Simulation summary

Ru(0001) with no preadsorbed species, band of the wag of H bonded to Ru and Si (2 modes per cell) at the reacting site after the step SiH3(NiPr2) → SiH3* + NiPr2*, A$_{cell}$ = 1.0 nm²
functional: rev-vdW-DF2
remark: not checked against measurements; the product may have lower forms
out-of-plane IR intensity per cell: 0.0 km/mol

β-Si$_{3}$N$_{4}$(10-10) with NH$_{2}$ and NH coverages of 4.5 and 4.5 nm⁻², band of the scissor of NH2 bonded to Hf and Si (mixed with the scissor of NH2 bonded to Si; one mode per cell) at the reacting site after the step N-H* + HfCl4 → N-HfCl3* + HCl, A$_{cell}$ = 1.3 nm²
functional: GGA-PBEsol
remark: not checked against measurements; the product may have lower forms; rough, from few k-points
I$_{IR}$ per cell (in-plane, x + y): 7.8 km/mol